First-principles data

At the hybrid DFT (HSE06) level, the (110) facet of Mg2GaVN4 (space group No. 31) (outermost layer Ga, subsurface N, from the bulk band edges) shows an electron affinity χ of 1.91 eV. According to hybrid DFT (HSE06), interstitial O in GaAl3O6 (space group P-1) (remark: further charges may be stable) has an acceptor ionization energy (0/-) of 3.23 eV, a (0/-) charge transition level below the CBM of 2.57 eV, a (-/2-) charge transition level above the VBM of 3.39 eV and a (-/2-) charge transition level below the CBM of 2.42 eV. According to DFT (r2SCAN), the (111) facet of B2 PdBe (space group No. 221) (outermost layer Pd, subsurface Be) has an E_vac − EF of 4.55 eV. At the r2SCAN with HSE06 band edges level, RbSmO2 (space group No. 166) shows a p-type Fermi-level pinning energy relative to the valence band maximum of 0.53 eV and an n-type pinning energy below the conduction band minimum of 0.88 eV. According to r2SCAN+U+rVV10, PaTiCl6 (space group No. 12) has a μ_0M_s of 0.16 T. At the r2SCAN with HSE06 band edges level, antisite copper on the zinc sublattice (Cu(Zn)) in CuZn2AlSe4 (space group No. 121) (at the chemical potential limit most favorable to the defect) shows a defect formation energy with EF halfway between the VBM and CBM of -0.09 eV. At the r2SCAN with HSE06 band edges level, chlorine on the oxygen site (Cl(O)) in benitoite-type KMgP3O9 (12l site at (0.07, 0.41, 0.12)) shows a (+/-) charge transition level above the VBM of 4.08 eV and a (+/-) charge transition level below the CBM of 2.93 eV. At the hybrid DFT (HSE06) level, a chemically disordered alloy of Ba5V2.5Co2.5O14 (space group No. 12) shows a theoretical E_gap of 1.68 eV. At the r2SCAN+rVV10 with HSE06 band edges level, phosphorus on the selenium site (P(Se)) in gallium monoselenide (GaSe) (space group No. 12) (crystallographic site 4i, (x, y, z) = (0.34, 0, 0.32)) shows a number of unpaired electrons in the 0 charge state of 1 and a number of unpaired electrons in the -1 charge state of 0.00. At the hybrid DFT (HSE06) level, a native carbon interstitial (C(i)) in 2H-carborundum (space group No. 186) shows a (-/2-) charge transition level above the VBM of 2.89 eV and a (-/2-) charge transition level below the CBM of 0.27 eV. According to DFT (r2SCAN), the (110) facet of HfCr2 (space group No. 227) (outermost layer half a plane of Cr, subsurface HfCr) has an E_vac − EF of 3.89 eV. According to r2SCAN+rVV10 with HSE06 band edges, Mg on Cd's site in Mg2CdSeS2 (space group Cmc21) (in the growth that favours it most) (remark: Its formation energy is below zero at every Fermi level, so either the crystal takes up this defect in bulk, or a competing phase that would limit it isn't listed) has a defect formation energy with EF halfway between the VBM and CBM of -0.12 eV. At the DFT (r2SCAN) level, the (100) facet of EuIrSi3 (space group No. 107) (outermost layer EuIrSi3, subsurface EuIrSi3) shows an outward shift δz of outer Eu atoms with respect to mid-slab of -0.04 Å, an outward shift δz of outer Ir atoms with respect to mid-slab of -0.08 Å and an outward shift δz of outer Si atoms with respect to mid-slab of -0.03 Å. At the DFT (r2SCAN) level, the (114) facet of Ca2YGa8 (space group No. 71) (outermost layer Ga, subsurface Ga, Ga and Ca) shows an outward shift δz of outer Ga atoms with respect to mid-slab of -0.26 Å. At the r2SCAN+rVV10 level, the (101) surface of PbCl2-type BaBrCl (space group Pnma) (ending in Br over Ba, from the bulk band edges) shows a valence band maximum below the vacuum level of 7.22 eV. At the DFT (r2SCAN) level, dilute oxygen on the carbon site (O(C)) in molybdenum hemicarbide (Mo2C) (space group No. 162) shows a ΔH_sol at saturation of 1.71 eV and a volume change of 0.9 Å³ per solute atom. According to DFT (r2SCAN), the (011) facet of LuCu2 (space group No. 74) (outermost layer LuCu, subsurface Cu) has a surface energy per unit area of 1.34 J/m2. At the DFT (r2SCAN) level, the (010) facet of Hf3Mn2Ga6 (space group No. 59) (outermost layer HfGa4, subsurface Ga and, on the other side, outermost layer Ga, subsurface Hf) shows an averaged surface energy E_surf of 1.61 J/m2 and a mean tensile surface stress averaged over in-plane directions of 2.1 N/m. According to DFT (r2SCAN), the (001) facet of AgV3O8 (space group No. 11) (outermost layer O, subsurface V, from the bulk band edges) has a valence band maximum below the vacuum level of 7.75 eV. At the DFT (r2SCAN) level, a neutral tin-site vacancy (V(Sn)) in PdSn (space group No. 62) (tin-rich environment) shows a formation energy before relaxation of 2.11 eV and a ΔM_tot of 0.0 μB. At the DD-RSH-CAM level, hydrogen in an interstitial position (H(i)) in ordered In0.5Ga0.5N (space group No. 122) shows a (+/0) charge transition level above the VBM of 1.59 eV and a donor ionization energy (+/0) of 0.01 eV. At the DFT (r2SCAN) level, the (0001) facet of InAl11O17 (space group No. 194) (outermost layer half a plane of InO, subsurface Al) shows an offset of the empty surface band minimum below the bulk CBM of 0.49 eV and an isotropic surface stress f (tensile positive) of -0.8 N/m. At the r2SCAN+rVV10 with HSE06 band edges level, ruthenium in an interstitial position (Ru(i)) in molybdenite (moly disulfide) (space group No. 194) (remark: further charges may be stable) shows a number of unpaired electrons in the +2 charge state of 0.00, a number of unpaired electrons in the -1 charge state of 1 and a number of unpaired electrons in the -2 charge state of 0.00. At the hybrid DFT (HSE06) level, hydrogen in an interstitial position (H(i)) in sinoite (disilicon dinitride oxide) (remark: shallow levels aren't counted) shows a max. stable charge state of 1 e and a lower limit of the stable charge-state range of -1 e.